Relaxed structures from a DFT study of EtCpH adsorbed on Si-terminated NiSi2(111) precovered with 13.0 Si per nm²

They can include metastable forms and reference structures, such as a clean host or a free molecule. Learned potentials proposed many of the starting structures, and made any amorphous part.

A slab (C7H10Ni36Si87), relaxed in rev-vdW-DF2 with the first 54 atoms held:
140
Lattice="11.5344 0 0 -5.7672 9.9891 0 0 0 32.5" pbc="T T F"
Si 0 2.22 6
Si 3.845 2.22 6
Si 7.69 2.22 6
Si -1.922 5.55 6
Si 1.922 5.55 6
Si 5.767 5.55 6
Si -3.845 8.879 6
Si 0 8.879 6
Si 3.845 8.879 6
Ni 1.922 1.11 6.785
Ni 5.767 1.11 6.785
Ni 9.612 1.11 6.785
Ni 0 4.44 6.785
Ni 3.845 4.44 6.785
Ni 7.69 4.44 6.785
Ni -1.922 7.769 6.785
Ni 1.922 7.769 6.785
Ni 5.767 7.769 6.785
Si 0 0 7.57
Si 3.845 0 7.57
Si 7.69 0 7.57
Si -1.922 3.33 7.57
Si 1.922 3.33 7.57
Si 5.767 3.33 7.57
Si -3.845 6.659 7.57
Si 0 6.659 7.57
Si 3.845 6.659 7.57
Si 1.922 1.11 9.139
Si 5.767 1.11 9.139
Si 9.612 1.11 9.139
Si 0 4.44 9.139
Si 3.845 4.44 9.139
Si 7.69 4.44 9.139
Si -1.922 7.769 9.139
Si 1.922 7.769 9.139
Si 5.767 7.769 9.139
Ni 0 0 9.924
Ni 3.845 0 9.924
Ni 7.69 0 9.924
Ni -1.922 3.33 9.924
Ni 1.922 3.33 9.924
Ni 5.767 3.33 9.924
Ni -3.845 6.659 9.924
Ni 0 6.659 9.924
Ni 3.845 6.659 9.924
Si 0 2.22 10.709
Si 3.845 2.22 10.709
Si 7.69 2.22 10.709
Si -1.922 5.55 10.709
Si 1.922 5.55 10.709
Si 5.767 5.55 10.709
Si -3.845 8.879 10.709
Si 0 8.879 10.709
Si 3.845 8.879 10.709
Si 0.021 0.006 12.264
Si 3.873 0.01 12.287
Si -1.891 3.3 12.268
Si 1.95 3.318 12.287
Si 5.811 3.314 12.287
Si -3.814 6.649 12.276
Si 0.029 6.64 12.285
Si 3.881 6.642 12.274
Si 1.957 9.982 12.278
Ni -1.889 5.5 13.047
Ni -3.832 8.888 13.034
Ni 3.883 8.864 13.027
Ni 0.023 2.217 13.078
Ni 3.879 2.231 13.097
Ni 7.742 2.203 13.083
Ni 1.956 5.539 13.064
Ni 5.807 5.539 13.064
Ni 0.034 8.869 13.054
Si -1.906 7.749 13.741
Si 5.816 1.101 13.843
Si 1.971 7.774 13.837
Si 5.789 7.771 13.845
Si 1.942 1.108 13.853
Si 9.656 1.071 13.898
Si 0.037 4.424 13.88
Si 3.882 4.449 13.883
Si 7.725 4.411 13.873
Si -1.873 5.492 15.41
Si 1.958 5.517 15.423
Si 5.856 5.507 15.414
Si 3.901 8.843 15.406
Si -3.857 8.906 15.393
Si 0.073 8.876 15.415
Si 0.008 2.208 15.459
Si 3.898 2.199 15.464
Si 7.799 2.187 15.467
Ni -1.924 7.734 15.978
Ni 1.966 7.717 16.139
Ni 9.683 1.004 16.243
Ni 1.941 1.111 16.176
Ni 5.856 1.093 16.158
Ni 0.055 4.437 16.236
Ni 7.765 4.408 16.24
Ni 3.904 4.45 16.244
Ni 5.827 7.701 16.161
Si -0.046 6.715 16.847
Si -1.873 9.889 16.76
Si -3.75 6.669 16.872
Si -1.853 3.219 17.028
Si 1.984 3.326 16.989
Si 5.822 3.308 16.96
Si 3.888 6.699 16.994
Si 7.779 0.075 17.242
Si 0.042 0.079 17.273
Si 2.064 8.02 18.513
Si 5.858 7.994 18.496
Si 1.818 1.322 18.642
Si 6.074 1.346 18.623
Si 0.014 4.644 18.678
Si 3.926 4.685 18.673
Si 7.892 4.789 18.683
Si 3.96 0.294 19.041
Si 0.064 6.966 19.189
Si -1.861 3.337 19.398
Si 1.952 3.555 19.533
Si 5.953 3.603 19.459
Si -3.857 6.979 19.625
Si 3.946 7 19.556
Si -1.811 8.143 20.003
H 0.343 9.609 21.461
C 7.364 6.962 21.575
H -2.23 5.858 21.731
H 6.58 6.25 21.866
C -2.065 8.078 21.945
C -4.401 8.397 21.918
H 6.153 8.877 21.898
C -3.22 9.028 22.122
C -2.769 6.714 22.173
H 2.667 0.111 22.291
C -0.058 9.601 22.488
H 5.062 0.496 22.598
H -0.13 7.446 22.633
C -0.81 8.304 22.784
H 0.794 9.726 23.172
H -2.856 6.54 23.264
H -1.104 8.28 23.851

A slab (C7H10Ni36Si87), relaxed in rev-vdW-DF2 with the first 54 atoms held:
140
Lattice="11.5344 0 0 -5.7672 9.9891 0 0 0 32.5" pbc="T T F"
Si 0 2.22 6
Si 3.845 2.22 6
Si 7.69 2.22 6
Si -1.922 5.55 6
Si 1.922 5.55 6
Si 5.767 5.55 6
Si -3.845 8.879 6
Si 0 8.879 6
Si 3.845 8.879 6
Ni 1.922 1.11 6.785
Ni 5.767 1.11 6.785
Ni 9.612 1.11 6.785
Ni 0 4.44 6.785
Ni 3.845 4.44 6.785
Ni 7.69 4.44 6.785
Ni -1.922 7.769 6.785
Ni 1.922 7.769 6.785
Ni 5.767 7.769 6.785
Si 0 0 7.57
Si 3.845 0 7.57
Si 7.69 0 7.57
Si -1.922 3.33 7.57
Si 1.922 3.33 7.57
Si 5.767 3.33 7.57
Si -3.845 6.659 7.57
Si 0 6.659 7.57
Si 3.845 6.659 7.57
Si 1.922 1.11 9.139
Si 5.767 1.11 9.139
Si 9.612 1.11 9.139
Si 0 4.44 9.139
Si 3.845 4.44 9.139
Si 7.69 4.44 9.139
Si -1.922 7.769 9.139
Si 1.922 7.769 9.139
Si 5.767 7.769 9.139
Ni 0 0 9.924
Ni 3.845 0 9.924
Ni 7.69 0 9.924
Ni -1.922 3.33 9.924
Ni 1.922 3.33 9.924
Ni 5.767 3.33 9.924
Ni -3.845 6.659 9.924
Ni 0 6.659 9.924
Ni 3.845 6.659 9.924
Si 0 2.22 10.709
Si 3.845 2.22 10.709
Si 7.69 2.22 10.709
Si -1.922 5.55 10.709
Si 1.922 5.55 10.709
Si 5.767 5.55 10.709
Si -3.845 8.879 10.709
Si 0 8.879 10.709
Si 3.845 8.879 10.709
Si 0.03 0.008 12.292
Si -1.888 3.316 12.293
Si 1.938 3.303 12.287
Si 5.81 3.284 12.271
Si -3.811 6.674 12.271
Si 0.02 6.668 12.278
Si 3.872 6.679 12.265
Si -1.893 9.945 12.283
Si 1.952 9.953 12.281
Ni 3.88 2.167 13.038
Ni 5.801 5.543 12.984
Ni 1.939 5.563 13.018
Ni 0.019 2.232 13.126
Ni 7.736 2.167 13.066
Ni -1.889 5.58 13.072
Ni -3.817 8.864 13.075
Ni 0.025 8.851 13.107
Ni 3.887 8.883 13.053
Si 3.867 4.427 13.645
Si 7.726 4.419 13.698
Si 1.938 1.076 13.876
Si 5.816 1.068 13.875
Si 0.023 4.463 13.863
Si 1.992 7.784 13.894
Si 5.781 7.761 13.865
Si 9.657 1.058 13.973
Si -1.905 7.794 13.955
Si 5.827 5.453 15.304
Si 3.889 2.095 15.385
Si -1.896 5.541 15.444
Si 1.974 5.496 15.357
Si 7.777 2.091 15.451
Si -0.008 2.219 15.52
Si 0.106 8.845 15.505
Si -3.878 8.863 15.486
Si 3.929 8.865 15.518
Ni 3.887 4.301 15.857
Ni 7.755 4.309 15.92
Ni 5.825 7.563 16.139
Ni 5.833 1.046 16.227
Ni 1.934 1.085 16.207
Ni 0.024 4.47 16.192
Ni 2.029 7.623 16.181
Ni -1.912 7.763 16.306
Ni 9.672 1.072 16.355
Si 5.797 3.352 16.727
Si 2.018 3.368 16.789
Si 3.911 6.456 16.849
Si 7.727 6.476 16.871
Si 3.871 0.039 16.971
Si 9.604 3.321 16.991
Si 0.073 6.702 16.977
Si 7.749 0.439 17.582
Si 0.049 0.474 17.579
Si 5.821 8.237 18.321
Si 2.001 8.23 18.459
Si 1.908 1.586 18.672
Si 5.957 1.648 18.691
Si -0.087 4.978 18.738
Si -1.914 8.236 18.722
Si 5.877 4.026 19.012
Si 3.901 5.342 18.977
Si 7.839 5.351 18.972
Si 1.983 3.938 19.153
Si -1.99 3.714 19.345
Si 3.952 0.552 19.481
Si 0.096 7.25 19.546
Si 3.981 7.604 19.686
Si -3.968 7.563 19.762
H 10.263 0.441 21.311
H 1.322 0.4 21.406
C 5.101 9.528 21.429
C 4.52 8.147 21.476
C -5.086 9.506 21.467
H 5.735 6.263 21.552
C -4.521 8.116 21.565
H -2.288 6.272 21.746
C 5.738 7.293 21.943
H 3.653 8.051 22.15
H -2.58 8.705 22.313
C -3.372 7.982 22.577
C -2.772 6.581 22.687
H 7.996 5.827 22.928
H 5.709 7.22 23.046
H -2.007 6.544 23.475
H -3.762 8.296 23.564

A slab (C7H10Ni36Si87), relaxed in rev-vdW-DF2 with the first 54 atoms held:
140
Lattice="11.5344 0 0 -5.7672 9.9891 0 0 0 32.5" pbc="T T F"
Si 0 2.22 6
Si 3.845 2.22 6
Si 7.69 2.22 6
Si -1.922 5.55 6
Si 1.922 5.55 6
Si 5.767 5.55 6
Si -3.845 8.879 6
Si 0 8.879 6
Si 3.845 8.879 6
Ni 1.922 1.11 6.785
Ni 5.767 1.11 6.785
Ni 9.612 1.11 6.785
Ni 0 4.44 6.785
Ni 3.845 4.44 6.785
Ni 7.69 4.44 6.785
Ni -1.922 7.769 6.785
Ni 1.922 7.769 6.785
Ni 5.767 7.769 6.785
Si 0 0 7.57
Si 3.845 0 7.57
Si 7.69 0 7.57
Si -1.922 3.33 7.57
Si 1.922 3.33 7.57
Si 5.767 3.33 7.57
Si -3.845 6.659 7.57
Si 0 6.659 7.57
Si 3.845 6.659 7.57
Si 1.922 1.11 9.139
Si 5.767 1.11 9.139
Si 9.612 1.11 9.139
Si 0 4.44 9.139
Si 3.845 4.44 9.139
Si 7.69 4.44 9.139
Si -1.922 7.769 9.139
Si 1.922 7.769 9.139
Si 5.767 7.769 9.139
Ni 0 0 9.924
Ni 3.845 0 9.924
Ni 7.69 0 9.924
Ni -1.922 3.33 9.924
Ni 1.922 3.33 9.924
Ni 5.767 3.33 9.924
Ni -3.845 6.659 9.924
Ni 0 6.659 9.924
Ni 3.845 6.659 9.924
Si 0 2.22 10.709
Si 3.845 2.22 10.709
Si 7.69 2.22 10.709
Si -1.922 5.55 10.709
Si 1.922 5.55 10.709
Si 5.767 5.55 10.709
Si -3.845 8.879 10.709
Si 0 8.879 10.709
Si 3.845 8.879 10.709
Si -1.895 3.319 12.285
Si 1.935 3.316 12.27
Si 5.76 3.338 12.283
Si 0.04 6.636 12.281
Si 3.893 6.638 12.268
Si -3.802 6.654 12.278
Si -5.732 9.972 12.276
Si -1.906 9.974 12.275
Si 1.948 9.972 12.281
Ni 7.687 2.235 13.011
Ni 3.888 8.837 13.041
Ni 0.038 2.202 13.103
Ni 3.82 2.203 13.074
Ni -1.881 5.536 13.077
Ni 1.977 5.531 13.054
Ni 5.819 5.567 13.086
Ni -3.814 8.868 13.085
Ni 0.025 8.852 13.053
Si 9.607 1.083 13.741
Si 5.772 1.097 13.784
Si 3.901 4.428 13.845
Si 1.96 7.752 13.833
Si 1.935 1.069 13.949
Si 0.055 4.433 13.85
Si 7.726 4.436 13.867
Si -1.888 7.76 13.889
Si 5.817 7.78 13.938
Si 7.66 2.221 15.346
Si 3.791 2.199 15.424
Si -1.833 5.532 15.432
Si 2.009 5.521 15.401
Si 5.859 5.598 15.45
Si 3.93 8.844 15.416
Si 0.077 8.876 15.407
Si 0.005 2.144 15.463
Si -3.78 8.867 15.468
Ni 9.503 1.052 15.996
Ni 5.721 1.126 16.08
Ni 0.093 4.433 16.204
Ni 3.95 4.44 16.186
Ni 7.766 4.451 16.249
Ni -1.835 7.747 16.245
Ni 1.981 7.744 16.157
Ni 1.87 1.036 16.418
Ni 5.854 7.841 16.367
Si 9.664 3.199 16.753
Si 2.011 3.317 16.922
Si 5.862 3.284 16.939
Si 0.105 6.64 16.977
Si -3.745 6.655 17.027
Si 3.909 6.656 16.959
Si -1.861 9.971 16.984
Si 1.944 9.977 17.041
Si 11.337 0.117 17.113
Si 6.059 1.05 18.437
Si 4.239 4.389 18.585
Si 2.161 7.833 18.559
Si 7.996 4.344 18.693
Si 0.351 4.46 18.65
Si 6.089 7.61 18.745
Si -1.678 7.686 18.657
Si 2.239 1.027 18.795
H 3.872 9.596 18.763
C 10.597 0.131 18.938
Si -1.509 3.078 19.035
Si 2.338 3.326 19.413
Si 4.074 6.561 19.492
Si -1.484 9.92 19.548
Si 6.093 3.186 19.571
Si 0.317 6.666 19.579
Si -3.525 6.514 19.684
C 5.817 9.248 19.714
C 10.345 1.345 19.892
H 8.211 0.974 20.12
C 1.057 0.307 20.167
H 5.337 8.837 20.632
C 9.102 1.037 20.77
C 0.101 1.357 20.779
H 0.559 2.35 20.913
H -4.01 9.913 20.929
H 9.234 0.025 21.2
H 8.694 3.057 21.509
H -0.167 1.011 21.793
C 8.841 2.034 21.896
H 7.929 1.76 22.447
H 9.67 2.072 22.618

A slab (C7H10Ni36Si87), relaxed in rev-vdW-DF2 with the first 54 atoms held:
140
Lattice="11.5344 0 0 -5.7672 9.9891 0 0 0 32.5" pbc="T T F"
Si 0 2.22 6
Si 3.845 2.22 6
Si 7.69 2.22 6
Si -1.922 5.55 6
Si 1.922 5.55 6
Si 5.767 5.55 6
Si -3.845 8.879 6
Si 0 8.879 6
Si 3.845 8.879 6
Ni 1.922 1.11 6.785
Ni 5.767 1.11 6.785
Ni 9.612 1.11 6.785
Ni 0 4.44 6.785
Ni 3.845 4.44 6.785
Ni 7.69 4.44 6.785
Ni -1.922 7.769 6.785
Ni 1.922 7.769 6.785
Ni 5.767 7.769 6.785
Si 0 0 7.57
Si 3.845 0 7.57
Si 7.69 0 7.57
Si -1.922 3.33 7.57
Si 1.922 3.33 7.57
Si 5.767 3.33 7.57
Si -3.845 6.659 7.57
Si 0 6.659 7.57
Si 3.845 6.659 7.57
Si 1.922 1.11 9.139
Si 5.767 1.11 9.139
Si 9.612 1.11 9.139
Si 0 4.44 9.139
Si 3.845 4.44 9.139
Si 7.69 4.44 9.139
Si -1.922 7.769 9.139
Si 1.922 7.769 9.139
Si 5.767 7.769 9.139
Ni 0 0 9.924
Ni 3.845 0 9.924
Ni 7.69 0 9.924
Ni -1.922 3.33 9.924
Ni 1.922 3.33 9.924
Ni 5.767 3.33 9.924
Ni -3.845 6.659 9.924
Ni 0 6.659 9.924
Ni 3.845 6.659 9.924
Si 0 2.22 10.709
Si 3.845 2.22 10.709
Si 7.69 2.22 10.709
Si -1.922 5.55 10.709
Si 1.922 5.55 10.709
Si 5.767 5.55 10.709
Si -3.845 8.879 10.709
Si 0 8.879 10.709
Si 3.845 8.879 10.709
Si 0.029 0.01 12.292
Si -1.888 3.317 12.293
Si 1.937 3.304 12.287
Si 5.81 3.285 12.271
Si -3.812 6.676 12.272
Si 0.02 6.67 12.278
Si 3.871 6.68 12.265
Si -1.893 9.947 12.283
Si 1.952 9.954 12.281
Ni 3.88 2.168 13.037
Ni 5.8 5.545 12.983
Ni 1.938 5.565 13.018
Ni 0.019 2.234 13.126
Ni 7.736 2.168 13.066
Ni -1.89 5.582 13.072
Ni -3.817 8.866 13.074
Ni 0.025 8.853 13.107
Ni 3.887 8.884 13.053
Si 3.867 4.429 13.645
Si 7.725 4.42 13.697
Si 1.937 1.078 13.876
Si 5.815 1.071 13.875
Si 0.022 4.465 13.864
Si 1.992 7.786 13.893
Si 5.781 7.763 13.865
Si 9.656 1.06 13.973
Si -1.906 7.797 13.956
Si 5.827 5.455 15.304
Si 3.888 2.098 15.384
Si -1.898 5.545 15.446
Si 1.973 5.499 15.357
Si 7.776 2.095 15.45
Si -0.01 2.223 15.521
Si 0.105 8.85 15.506
Si -3.878 8.866 15.487
Si 3.93 8.868 15.519
Ni 3.887 4.304 15.857
Ni 7.755 4.312 15.918
Ni 5.826 7.564 16.138
Ni 1.933 1.089 16.207
Ni 5.832 1.052 16.227
Ni 0.023 4.474 16.193
Ni 2.029 7.627 16.18
Ni -1.912 7.767 16.307
Ni 9.67 1.077 16.355
Si 5.797 3.357 16.727
Si 2.017 3.373 16.789
Si 3.911 6.458 16.849
Si 7.727 6.475 16.882
Si 3.87 0.044 16.972
Si 9.6 3.326 16.993
Si 0.074 6.706 16.977
Si 7.746 0.447 17.585
Si 0.048 0.483 17.581
Si 5.814 8.244 18.315
Si 1.996 8.237 18.456
Si 1.907 1.593 18.673
Si 5.955 1.656 18.693
Si -0.085 4.983 18.739
Si -1.92 8.243 18.722
Si 5.878 4.035 19.011
Si 3.902 5.352 18.98
Si 7.843 5.357 18.992
Si 1.985 3.946 19.152
Si -1.986 3.718 19.349
Si 3.95 0.558 19.483
Si 0.091 7.256 19.544
Si 3.977 7.618 19.684
Si -3.979 7.574 19.76
H 10.273 0.462 21.295
H 1.328 0.415 21.41
C 5.107 9.548 21.423
H 5.738 6.282 21.529
C 4.519 8.168 21.471
C -5.08 9.521 21.472
C -4.524 8.128 21.561
C 5.735 7.308 21.935
H 3.653 8.078 22.146
H -2.465 8.5 22.107
H -3.035 6.885 22.531
C -3.33 7.95 22.521
H 5.69 7.216 23.034
C -3.58 8.436 23.951
H -3.859 9.5 23.964
H -4.385 7.875 24.447
H -2.672 8.316 24.559

A slab (C7H10Ni36Si87), relaxed in rev-vdW-DF2 with the first 54 atoms held:
140
Lattice="11.5344 0 0 -5.7672 9.9891 0 0 0 32.5" pbc="T T F"
Si 0 2.22 6
Si 3.845 2.22 6
Si 7.69 2.22 6
Si -1.922 5.55 6
Si 1.922 5.55 6
Si 5.767 5.55 6
Si -3.845 8.879 6
Si 0 8.879 6
Si 3.845 8.879 6
Ni 1.922 1.11 6.785
Ni 5.767 1.11 6.785
Ni 9.612 1.11 6.785
Ni 0 4.44 6.785
Ni 3.845 4.44 6.785
Ni 7.69 4.44 6.785
Ni -1.922 7.769 6.785
Ni 1.922 7.769 6.785
Ni 5.767 7.769 6.785
Si 0 0 7.57
Si 3.845 0 7.57
Si 7.69 0 7.57
Si -1.922 3.33 7.57
Si 1.922 3.33 7.57
Si 5.767 3.33 7.57
Si -3.845 6.659 7.57
Si 0 6.659 7.57
Si 3.845 6.659 7.57
Si 1.922 1.11 9.139
Si 5.767 1.11 9.139
Si 9.612 1.11 9.139
Si 0 4.44 9.139
Si 3.845 4.44 9.139
Si 7.69 4.44 9.139
Si -1.922 7.769 9.139
Si 1.922 7.769 9.139
Si 5.767 7.769 9.139
Ni 0 0 9.924
Ni 3.845 0 9.924
Ni 7.69 0 9.924
Ni -1.922 3.33 9.924
Ni 1.922 3.33 9.924
Ni 5.767 3.33 9.924
Ni -3.845 6.659 9.924
Ni 0 6.659 9.924
Ni 3.845 6.659 9.924
Si 0 2.22 10.709
Si 3.845 2.22 10.709
Si 7.69 2.22 10.709
Si -1.922 5.55 10.709
Si 1.922 5.55 10.709
Si 5.767 5.55 10.709
Si -3.845 8.879 10.709
Si 0 8.879 10.709
Si 3.845 8.879 10.709
Si -1.891 3.313 12.286
Si 1.938 3.311 12.274
Si 5.81 3.309 12.279
Si -3.803 6.645 12.28
Si 0.019 6.648 12.271
Si 3.873 6.64 12.271
Si -5.743 9.978 12.282
Si -1.893 9.97 12.265
Si 1.952 9.975 12.286
Ni 3.877 2.189 13.036
Ni 1.929 5.544 13.038
Ni 5.813 5.54 13.046
Ni 0.022 2.208 13.097
Ni 7.73 2.204 13.096
Ni -1.883 5.538 13.081
Ni 3.872 8.847 13.053
Ni -3.804 8.863 13.051
Ni 0.016 8.859 13.055
Si 3.866 4.425 13.732
Si 5.802 1.082 13.842
Si 1.941 7.762 13.841
Si 5.807 7.767 13.834
Si 1.948 1.084 13.852
Si 9.647 1.067 13.909
Si 0.026 4.425 13.895
Si 7.736 4.426 13.863
Si -1.891 7.759 13.889
Si 3.88 2.179 15.373
Si 1.929 5.532 15.384
Si 5.831 5.511 15.393
Si 3.9 8.825 15.434
Si -3.803 8.873 15.414
Si 0.053 8.876 15.416
Si 0.025 2.197 15.479
Si 7.777 2.18 15.478
Si -1.863 5.516 15.459
Ni 3.859 4.41 15.991
Ni 5.858 7.726 16.14
Ni 1.968 1.073 16.192
Ni 5.824 1.082 16.175
Ni 7.76 4.424 16.209
Ni -1.872 7.749 16.234
Ni 1.938 7.753 16.151
Ni 9.675 1.001 16.253
Ni 0.047 4.428 16.273
Si 5.733 3.343 16.805
Si 3.889 6.574 16.807
Si 2.045 3.321 16.915
Si 3.908 0.024 16.96
Si 9.658 3.213 17.025
Si -3.812 6.635 16.99
Si 0.075 6.652 17
Si 0.029 0.015 17.205
Si 7.769 0.035 17.202
Si 1.885 7.996 18.546
Si 5.899 7.989 18.532
Si 5.952 1.147 18.602
Si 1.889 1.187 18.552
Si -1.873 7.917 18.625
Si -0.026 4.612 18.696
Si 7.839 4.676 18.687
Si 5.815 3.526 19.125
Si 3.9 6.847 19.138
Si -1.899 3.307 19.404
Si 3.919 0.154 19.495
Si 1.865 3.422 19.547
Si -3.799 6.91 19.61
Si 0.04 6.875 19.584
Si 3.899 4.638 19.979
H 1.173 0.989 21.405
H -0.213 2.075 21.371
H 3.753 2.235 21.514
C 1.686 3.08 21.535
C 0.763 1.909 21.859
C 3.643 4.44 21.896
C 3.144 2.985 22.046
C 1.3 4.444 22.005
H 0.265 4.787 22.069
C 2.395 5.215 22.205
H 4.533 4.699 22.484
H 2.388 6.277 22.453
H 3.134 2.715 23.119
C 0.541 1.684 23.358
H -0.179 0.868 23.519
H 0.14 2.588 23.841
H 1.471 1.412 23.877

A slab (Ni36Si87), relaxed in rev-vdW-DF2 with the first 54 atoms held:
123
Lattice="11.5344 0 0 -5.7672 9.9891 0 0 0 32.5" pbc="T T F"
Si 0 2.22 6
Si 3.845 2.22 6
Si 7.69 2.22 6
Si -1.922 5.55 6
Si 1.922 5.55 6
Si 5.767 5.55 6
Si -3.845 8.879 6
Si 0 8.879 6
Si 3.845 8.879 6
Ni 1.922 1.11 6.785
Ni 5.767 1.11 6.785
Ni 9.612 1.11 6.785
Ni 0 4.44 6.785
Ni 3.845 4.44 6.785
Ni 7.69 4.44 6.785
Ni -1.922 7.769 6.785
Ni 1.922 7.769 6.785
Ni 5.767 7.769 6.785
Si 0 0 7.57
Si 3.845 0 7.57
Si 7.69 0 7.57
Si -1.922 3.33 7.57
Si 1.922 3.33 7.57
Si 5.767 3.33 7.57
Si -3.845 6.659 7.57
Si 0 6.659 7.57
Si 3.845 6.659 7.57
Si 1.922 1.11 9.139
Si 5.767 1.11 9.139
Si 9.612 1.11 9.139
Si 0 4.44 9.139
Si 3.845 4.44 9.139
Si 7.69 4.44 9.139
Si -1.922 7.769 9.139
Si 1.922 7.769 9.139
Si 5.767 7.769 9.139
Ni 0 0 9.924
Ni 3.845 0 9.924
Ni 7.69 0 9.924
Ni -1.922 3.33 9.924
Ni 1.922 3.33 9.924
Ni 5.767 3.33 9.924
Ni -3.845 6.659 9.924
Ni 0 6.659 9.924
Ni 3.845 6.659 9.924
Si 0 2.22 10.709
Si 3.845 2.22 10.709
Si 7.69 2.22 10.709
Si -1.922 5.55 10.709
Si 1.922 5.55 10.709
Si 5.767 5.55 10.709
Si -3.845 8.879 10.709
Si 0 8.879 10.709
Si 3.845 8.879 10.709
Si 3.871 0.001 12.282
Si -1.898 3.316 12.282
Si 1.941 3.315 12.28
Si 5.805 3.313 12.28
Si -3.814 6.648 12.28
Si 0.022 6.646 12.284
Si 3.875 6.642 12.269
Si -5.741 9.984 12.275
Si 1.947 9.98 12.278
Ni 1.951 5.539 13.047
Ni 5.798 5.535 13.044
Ni 3.873 8.86 13.026
Ni 0.017 2.212 13.082
Ni 3.873 2.227 13.074
Ni 7.728 2.205 13.08
Ni -1.895 5.539 13.073
Ni -3.811 8.867 13.052
Ni 0.019 8.863 13.057
Si 1.945 1.097 13.843
Si 5.801 1.094 13.838
Si 1.955 7.769 13.832
Si 5.792 7.766 13.828
Si 9.642 1.071 13.888
Si 0.027 4.432 13.862
Si 3.875 4.444 13.851
Si 7.719 4.424 13.856
Si -1.895 7.765 13.873
Si 3.885 2.215 15.421
Si -1.88 5.525 15.441
Si 1.951 5.512 15.393
Si 5.831 5.505 15.392
Si 3.893 8.842 15.396
Si -3.821 8.878 15.414
Si 0.063 8.875 15.42
Si 0.002 2.189 15.456
Si 7.775 2.177 15.454
Ni 1.957 7.716 16.133
Ni 5.83 7.707 16.128
Ni 9.662 1.001 16.236
Ni 1.954 1.082 16.165
Ni 5.818 1.08 16.159
Ni 0.031 4.432 16.206
Ni 3.892 4.446 16.213
Ni 7.749 4.413 16.201
Ni -1.879 7.755 16.208
Si 3.889 0.022 16.919
Si 1.963 3.313 16.935
Si 5.814 3.307 16.936
Si -3.809 6.644 16.948
Si 0.056 6.658 16.95
Si 9.658 3.219 16.988
Si 3.891 6.692 16.959
Si 0.017 0.048 17.231
Si 7.765 0.059 17.234
Si 1.981 7.986 18.495
Si 5.809 7.977 18.487
Si 1.832 1.241 18.579
Si 5.969 1.246 18.581
Si -0.033 4.68 18.65
Si 3.899 4.666 18.632
Si 7.829 4.68 18.648
Si -1.874 7.987 18.618
Si 3.905 0.266 19.424
Si -1.87 3.323 19.365
Si 1.926 3.529 19.439
Si 5.877 3.53 19.435
Si -3.827 6.934 19.517
Si 0.081 6.936 19.519
Si 3.895 6.957 19.523
